crystal  symmetry  system  functional  remark  result
Si(100)-(2×1), with one H on each dimer atom  -  etch step (*Si)2(*SiH)SiH + Br(g) → (*Si)2(*SiH)Si• + HBr(g) (Br• taking H), 1.18 nm² cell  HSE06-D3(BJ)//r²SCAN+rVV10  its k-points omit Γ, so the gap may be too wide  calculated band gap of the thin slab before the reaction step, including surface states 2.12 eV; HOMO level of the slab before the etch step (E_vac = 0) -5.50 eV; pre-reaction lowest unoccupied energy level of the slab with respect to vacuum -3.38 eV; calculated E_g (thin slab with surface states, after the step, any gaseous product desorbed) 1.47 eV; highest occupied energy level of the slab relative to vacuum after the reaction step and removal of any gaseous product -5.29 eV; lowest unoccupied energy level of the slab relative to vacuum after the reaction step and removal of any gaseous product -3.82 eV
the gas-phase reaction HfBr(OMe)3 → Hf(OMe)3 + Br  -  -  a collision-limit estimate on ωB97M-V//PBE0-D3(BJ)  not checked against measurements  maximum possible log10 k∞ at 200 °C, k∞ in s⁻¹ -31.6; maximum possible log10 k∞ at 300 °C, k∞ in s⁻¹ -23.0; maximum possible log10 k∞ at 400 °C, k∞ in s⁻¹ -16.9
cubic BN  F-43m  Si_B-Mg_B pair, charge +1, spin 1/2, about Cs symmetry, nucleus: N with 3 B at 1.53 to 1.54 Å and 1 Mg at 1.84 Å, with the most spin  HSE  -  a_iso(¹⁴N) 28.8 MHz; ¹⁴N anisotropic hyperfine constant b (A∥ = a + 2b) 27.2 MHz; ¹⁴N nuclear quadrupole coupling constant 1.40 MHz; EFG asymmetry parameter η 0.04; site spin magnetisation (Voronoi-cell integration) 0.478 electrons; s-orbital spin population in the atom's PAW sphere 0.017 electrons
Pt(MeCp)Me3 adsorbed on amorphous HfO2 with 6.7 F per nm²  -  0.84 intact molecules per nm²  HSE06-D3//r²SCAN+rVV10  not checked against measurements; one small patch, and a learned potential made the glass; the surface is metastable, as it has a lower form  E_slab+ads − E_slab − E_ads,free -1.36 eV
the reaction CH3C(CH2)NC(CH3)NCH(CH2)CH2* → CH2CH(CH2)NC(CH3)NC(CH2)CH2* + H* on Al-terminated NiAl(100)  -  -  harmonic transition-state theory on r²SCAN+rVV10//rev-vdW-DF2  the same calculation in rev-vdW-DF2 missed its lab check on barriers  log10(k_f/s⁻¹) at 200 °C 6.6; log10(k_f/s⁻¹) at 300 °C 7.8; log10(k_f/s⁻¹) at 400 °C 8.6; log10 of the reverse reaction rate per site in s⁻¹ at unit coverages and 300 °C 1.7
amorphous phase of In-Ga-Zn-O with 3:1:1 cation stoichiometry  -  In atom (bonded to 6 O; 3.85 Å from the defect) at an O vacancy (charge 0; the missing O was bonded to 2 In and 2 Zn; nearest metals Zn at 1.4 Å, Zn at 1.5 Å, In at 2.4 Å, In at 2.6 Å and Zn at 3.6 Å)  r²SCAN  such values missed their lab check, which had only other elements; a learned potential made the glass  C_Q (e²qQ/h) of ¹¹⁵In 147 MHz; EFG asymmetry parameter η 0.02
H at an O vacancy site in amorphous In Mg oxide with In and Mg in the atomic ratio 5:1  -  charge: 0, H–In bonds: 1.82 Å and 1.97 Å, nearest O to H: 2.81 Å  r²SCAN  a learned potential made the glass  QTAIM charge of H -0.45 e
amorphous phase of In-Ga-Zn-O with 1:3:6 cation stoichiometry  -  O atom (neighbours Ga at 1.86 Å (which has 4 O), Ga at 1.89 Å (4 O), In at 2.17 Å (7 O); 3.36 Å from the defect) at an O vacancy (charge +2; the missing O was bonded to 1 Ga and 2 Zn; nearest metals Zn at 2.3 Å, Zn at 2.4 Å, Zn at 2.9 Å, Ga at 3.0 Å and Ga at 3.1 Å)  HSE06 ΔSCF on r²SCAN geometries  not checked against measurements; a learned potential made the glass; includes a lasting rearrangement of the glass; without the cell's charged background, about 0.2 eV higher per unit of positive charge  ΔBE(O 1s) relative to the O mean in the defect-free film 0.62 eV
β-PbF2(111) surface  -  ligand transfer F* + Si(CH3)4 → CH3* + SiF(CH3)3, which hands CH3 to a top Pb atom (originally bonded to 7 F), cell area 1.35 nm²  RPBE//r²SCAN+rVV10  r2SCAN+rVV10 missed its lab check on barriers; a lower path may exist; a surface atom is also pulled from its site  energy barrier from the adsorbed state 2.12 eV; TS energy relative to separated reactants 2.60 eV; largest cumulative energy rise from any state to a later one on the reaction and desorption pathway 2.60 eV
rhombohedral BaTiO3  -  Be_Ti, using elemental reference phases for the atomic chemical potentials  r²SCAN with HSE06 band edges  not checked against measurements  formation energy ΔE_f with the Fermi level at the center of the bandgap 5.33 eV; thermodynamically stable charge state at E_F = E_VBM + E_g/2 -2 e
amorphous phase of In-Ga-Zn-O with 2:1:3 cation stoichiometry  -  O atom (neighbours Ga at 1.85 Å (which has 4 O), Ga at 1.86 Å (5 O), Zn at 1.91 Å (4 O)), quenched, defect-free, sample ID 1, 1 eV broadening applied, energy calibrant: measured ZnO peak  LAK with a full core hole on r²SCAN geometries  such values missed their lab check; a learned potential made the glass  photon energy at which the O K-edge absorption cross section first reaches 0.25 Mb 532.70 eV; O K-edge XAS centroid (528–548 eV) 539.01 eV; O K-edge NEXAFS peak position (1st of 4) 534.7 eV; O K-edge NEXAFS peak energy (2nd peak out of 4) 538.1 eV; photon energy at the 3rd of 4 O K-edge absorption maxima 540.2 eV; position of the 4th of 4 absorption peaks at the O K edge 543.6 eV
SiH3N(CH3)2(ad) → SiH2N(CH3)2(ad) + H(ad) on Ni/Si-terminated NiSi(111) precovered with N(CH3)2 at 3.5 × 10¹⁴ cm⁻²  -  A = 1.16 nm²  harmonic transition-state theory on optB88-vdW//rev-vdW-DF2  the same calculation in rev-vdW-DF2 missed its lab check on clean surfaces' barriers; the barrier may be far too high, as the path may not begin at the reactant's lowest pose; getting through the layer probably has a higher barrier; may be too fast, as any rise to the separated fragments isn't counted  log₁₀ of the reaction probability per gas-surface collision at 300 °C, without blocking by the layer -7.8
cubic HfN  Fm-3m  fully relaxed (110)[1-10] shear deformation  r²SCAN  past the first instability in r2SCAN  true (Cauchy) shear stress when sheared by 10.5% 23.6 GPa; true (Cauchy) shear stress when sheared by 14% 27.0 GPa; true (Cauchy) shear stress when sheared by 16.2% 27.3 GPa; true (Cauchy) shear stress when sheared by 17.5% 27.2 GPa; true (Cauchy) shear stress when sheared by 19.2% 26.6 GPa; true (Cauchy) shear stress when sheared by 21% 26.0 GPa
elementary step N(CH3)2* → CH3NCH2* + H* on the Si termination of Mo3Si(110) at 8.9 nm⁻² C precoverage  -  A = 1.35 nm²  rev-vdW-DF2  this method missed its lab check on clean surfaces' barriers; the barrier may be too high, as the path starts above the reactants' lowest state; the surface itself rearranges; the layer rearranges into a higher form than its reference, and a lower one may exist; may include a further rebuilding of the surface  ΔΔE_TS (covered − clean, each vs. gas phase) 0.07 eV
single Si adatom on clean α-Al2O3(0001)  -  -  r²SCAN+rVV10  not checked against measurements  adatom binding energy relative to the free atom (negative = bound) -2.462 eV
cubic C  Fd-3m  C_i-B_C pair, most stable geometry for each charge state  HSE  -  change in defect formation energy at -1.5% volumetric strain under hydrostatic deformation, charge state 0 501 meV; change in defect formation energy at +1.5% volumetric strain under hydrostatic deformation, charge state 0 -491 meV; ΔE_f at -2% biaxial strain in the (001) plane, lowest-energy defect orientation, q = 0 686 meV; ΔE_f at +2% biaxial strain in the (001) plane, lowest-energy defect orientation, q = 0 -1466 meV; formation energy at -1% strain under [110] uniaxial stress relative to the unstrained crystal, charge state 0, energetically most favourable orientation 148 meV; formation energy at +1% strain under [110] uniaxial stress relative to the unstrained crystal, charge state 0, energetically most favourable orientation -499 meV
HfS2 (P-3m1) with 2.08% of the S sites occupied by Br (6.2×10²⁰ cm⁻³)  -  bulk layered host at its undoped r2SCAN+rVV10 lattice constants, regularly spaced neutral dopants, without spin-orbit effects  LAK on r²SCAN+rVV10 geometries  not checked against measurements  free-electron count per dopant 1
β-Si3N4(0001) functionalized with NH2 at 6.0/nm² and NH at 6.0/nm²  -  band of the bend of NH bonded to Hf and Si (one mode per cell) at the reacting site before the step N-Hf(NH2)(NEtMe)2* + NH3 → N-Hf(NH2)2(NEtMe)* + HNEtMe (earlier: Hf(NEtMe)4 binds at N-H and loses NEtMe as HNEtMe, then NH3 replaces the grafted group's NEtMe with NH2, releasing HNEtMe), simulation cell of 1.5 nm²  GGA-PBEsol  not checked against measurements; rough, from few k-points  IR intensity per cell summed over both in-plane directions 150 km/mol
cerium-doped tetragonal-phase HfO2 (P42/nmc), doping level 12.5% of cation sites  -  coherent with the (001) plane of the polar phase at 0% biaxial strain, in its own most stable orientation, one SQS supercell (Hf28Ce4O64)  DFT-LDA  the same calculation in r2SCAN+rVV10 missed its lab check; the tetragonal cell is distorted, and is tetragonal only on average  energy above the polar Pca2_1 film 43.4 meV per formula unit
parallel-stacked bilayer GaS in the AbbA BccB configuration  -  strain: -4% biaxial, stacking order: bottom → top, anions: uppercase  HSE06 on r²SCAN+rVV10 geometries  not checked against measurements  electrostatic potential offset Δφ of the upper layer relative to the lower (averaged over atomic positions) -9.9 mV
H:Si0.5Ge0.5(100)-2×1 (two H per dimer, one on each atom)  -  reaction Si-H* + Si2Cl6 → Si-Si(SiCl3)Cl2* + HCl (ligand exchange on a hydrogen-ended surface; SiCl3 = trichlorosilyl), surface supercell of 1.22 nm²  transition-state theory on ωB97M-V//r²SCAN+rVV10  not checked against measurements; one random arrangement of the alloy  log₁₀ of the first-order rate constant for reaction from the adsorbed state, in s⁻¹, at 300 °C -4.5; log₁₀ of the first-order rate constant for reaction from the adsorbed state, in s⁻¹, at 400 °C -1.8
AlN  -  O_N-Li_Al pair, charge 0, spin 1/2, about Cs symmetry, nucleus: N with 4 Al at 1.89 to 1.91 Å, 2.89 Å from the atom with the most spin, mean of 2 alike  HSE  -  principal component of A(¹⁴N) with the smallest absolute value 0.90 MHz; ¹⁴N principal hyperfine coupling constant (middle by magnitude) 0.94 MHz; largest-magnitude principal value of the ¹⁴N hyperfine tensor 8.50 MHz; core-polarization contribution to the ¹⁴N isotropic hyperfine coupling constant -2.35 MHz
amorphous phase of In-Ga-Zn-O with 1:1:4 cation stoichiometry  -  Zn atom (bonded to 4 O; 2.36 Å from the defect) at an O vacancy holding one H (charge -1; as H on metal; the missing O was bonded to 1 In and 2 Zn; nearest metals Zn at 1.6 Å, Zn at 1.8 Å, In at 1.8 Å, In at 2.8 Å and Zn at 2.8 Å)  LAK on r²SCAN geometries  such values missed their lab check; a learned potential made the glass; metals trap two of the electrons, and in HSE06 such forms are almost never as stable as charge +1  nuclear quadrupole coupling constant C_Q of ⁶⁷Zn -31.5 MHz
MoC  P-6m2  Sn on Mo's site  r²SCAN  -  QTAIM atomic charge q(Sn) 1.36 e; Sn site moment, m(Sn) 0 μ_B; defect relaxation volume 5.3 Å³; nearest Sn–C separation 2.34 Å; nearest Sn–Mo separation 2.81 Å